Calculated properties

InGa5Se2S4 (Cm), Br_{Se} (site 2 of 2), site fraction 1/6 / r2SCAN+D3(BJ) / lattice constant a: 15.96 angstrom / lattice parameter b: 3.702 angstrom / c-axis length: 11.59 angstrom / ⟨d⟩ from the doped site to its 3 NNs: 2.634 angstrom / lattice volume change on a per-atom basis: 0.254 %
Nb2CN (P63/mmc), (11-20) surface plane, 6.2 Å thin film / HSE06 hybrid DFT / electronic density of states near the Fermi level (within about 0.2 eV): 0.262 states/eV per atom
Pb3Cd4S5Se2 (P1), Al_{Pb} (site 3 of 3), site fraction 1/6 / HSE06 hybrid DFT (remark: doubtful: it includes the strain energy of another functional's geometry) / substitutional energy: 0.01 eV
MoRu5 (P-6m2), W_{Mo}, dopant: W, 25% / mBEEF / electronic density of states near the Fermi level (within about 0.4 eV): 0.870 states/eV per atom
CaMg2Cu2 (P-1) / HSE06 hybrid DFT / computed band-gap energy: 0.00 eV
Ta5Fe (C2/m) / r2SCAN meta-GGA / lattice constant a: 10.26 angstrom / lattice parameter b: 3.252 angstrom / c-axis length: 6.404 angstrom / mass density: 15.79 g/cc / mean distance to the closest neighbouring atom: 2.741 angstrom / conventional unit-cell parameter β: 108.8 degrees
Cu2P (Fm-3m) / r2SCAN+D3(BJ) / volume per atom: 13.2 Å³/atom
Zr5TaGe4 (P4/m), neutral Vac_{Zr} (4-fold site), 30-atom supercell, referenced to the pure elements / LAK (remark: doubtful: it includes the strain energy of another functional's geometry) / formation energy E_f: 2.83 eV
Ca4Se3 (R-3m), (10-11) surface plane, 10.6 Å thin film / HSE06 hybrid DFT / work function φ: 3.83 eV
Cu2HgSnS2Se2 (C2), neutral Sn-on-Hg antisite, 32-atom cell / r2SCAN meta-GGA / mean radial shift ⟨Δr⟩ of the defect's first neighbours (negative if inward): 0.120 angstrom / maximum host-atom displacement: 0.440 angstrom
KGaCr2O8 (C2/m), neutral Vac_{O} (site 1 of 3), cell size N_atoms = 36 / r2SCAN meta-GGA / maximum host-atom displacement: 0.376 angstrom
Ga4BP4Sb (R3m), (11-20) surface plane, 3.8 Å thin film / r2SCAN+D4 / computed band-gap energy: 1.61 eV